Computed values

When Ti5CN4 (Immm) is calculated with SevenNet-0 (machine-learned potential), the E_form is -1.63 eV/atom.